Computed values

| Compound | Symmetry | Case | Theory | Remark | Result |
|---|---|---|---|---|---|
| B8 AlAs | - | (0001) in-plane biaxial strain of +2.4%, no out-of-plane cell relaxation | GFN1-xTB (tight binding) | doubtful: it relaxed to a cell whose proportions differ from the given one's by over 8% | lowest optical phonon at the zone centre (negative if imaginary) 110.4 cm⁻¹ |
| In2PAs | R3m | +1% biaxial strain in the (0001) plane | hybrid DFT (HSE06) | - | calculated band gap 0.7 eV |